Calculated properties

| Compound | Case | Functional | Remark | Energy of the transition state less that on the clean surface, both relative to the gas [eV] |
|---|---|---|---|---|
| surface step HCl* + O* → OH* + Cl* on an Ru(0001) slab carrying 9.8 preadsorbed O atoms per nm² | periodic surface cell of 1.02 square nanometres | optB88-vdW//rev-vdW-DF2 | the same calculation in rev-vdW-DF2 missed its lab check on clean surfaces' barriers; the clean surface's value is doubtful | 0.86 |
| reaction Ir(MeCp)(cod)* → Ir(MeCp)* + cod* on Ir(211) precovered with 7.7 O per nm² | 1.82 nm² cell, cod: 1,5-cyclooctadiene | rev-vdW-DF2 | this method missed its lab check on clean surfaces' barriers; DFT didn't follow the whole path; it binds differently on the clean surface; the clean surface's value is doubtful | 2.42 |
| reaction of adsorbed MoOCl3 with adsorbed Al to give adsorbed MoOCl2 and adsorbed AlCl on Mo(110) pre-covered with 14.3 Al atoms per nm² | periodic surface cell of 1.12 square nanometres | optB88-vdW//rev-vdW-DF2 | the same calculation in rev-vdW-DF2 missed its lab check on clean surfaces' barriers; the clean surface's value is doubtful | 2.48 |
| the reaction chd* → cyclo[CH2CHCHCHCHCH]* + H* on Rh(111) precovered with 1.9 (MeCp) per nm² | 1.57 nm² cell, chd: 1,3-cyclohexadiene | optB88-vdW//rev-vdW-DF2 | the same calculation in rev-vdW-DF2 missed its lab check on clean surfaces' barriers; the saddle is mainly another motion than the bond's breaking; the clean surface's cell may differ in width; the clean surface's value is doubtful | 0.28 |
| reaction Ru(acac)3* → Ru(acac)2* + acac* on Al-terminated RuAl(100) precovered with 14.9 Al per nm² | 1.61 nm² cell, acac: acetylacetonate | rev-vdW-DF2 | this method missed its lab check on clean surfaces' barriers; the layer is metastable; the clean surface's value is doubtful; it binds differently on the clean surface | -0.59 |
| reaction Ni(tmeda)Cl2* → Ni(tmeda)Cl* + Cl* on Ni/Si-terminated NiSi(111) precovered with 2.6 H per nm² | 1.54 nm² cell, tmeda: tetramethylethylenediamine | rev-vdW-DF2 | this method missed its lab check on clean surfaces' barriers; it binds differently on the clean surface | 0.44 |
| the reaction SiHCl3* → SiCl3* + H* on Si-terminated tetragonal WSi2(112) precovered with 4.8 CH3 per nm² | 1.24 nm² cell | RPBE//rev-vdW-DF2 | the layer rearranges into a higher form than its reference, and a lower one may exist; it binds differently on the clean surface | 1.72 |
| splitting of H2* into 2 H* on Si-terminated NiSi2(111) with Cl precoverage of 7.8 per nm² | periodic surface cell of 1.15 square nanometres | RPBE//rev-vdW-DF2 | a stray imaginary mode, so a lower structure may lie near; DFT didn't follow the whole path; it binds differently on the clean surface | 0.52 |
| elementary step SiHCl3* → SiHCl2* + Cl* on C54-phase TiSi2(111) (Si termination) with Cl pre-adsorbed at 10.3 per nm² | periodic surface cell of 1.36 square nanometres | r²SCAN+rVV10//rev-vdW-DF2 | the same calculation in rev-vdW-DF2 missed its lab check on clean surfaces' barriers; the layer has a lower arrangement that the search missed; the surface itself rearranges; counts from the reactant's rearranged layer; the top may be too high, as its layer is in a higher form than the reactant's; may include a further rebuilding of the surface; the clean surface's value is doubtful | 1.79 |
| reaction SiH4* → SiH3* + H* on Si-terminated tetragonal MoSi2(112) precovered with 3.6 (Cp) per nm² | periodic surface cell of 1.65 square nanometres | optB88-vdW//rev-vdW-DF2 | the same calculation in rev-vdW-DF2 missed its lab check on clean surfaces' barriers; the barrier may be too high, as the path starts above the reactants' lowest state; the layer rearranges into a higher form than its reference, and a lower one may exist; the search may have missed a lower arrangement of the layer; the clean surface's cell may differ in width; it binds differently on the clean surface | 0.55 |
| H transfer to the surface (SiHCl3* → SiCl3* + H*) on the Si-terminated Mo3Si(110) slab with a preadsorbed C layer of 8.9 atoms nm⁻² | periodic surface cell of 1.35 square nanometres | rev-vdW-DF2 | this method missed its lab check on clean surfaces' barriers; the surface itself rearranges; may include a further rebuilding of the surface; it binds differently on the clean surface; the clean surface's value is doubtful | 0.62 |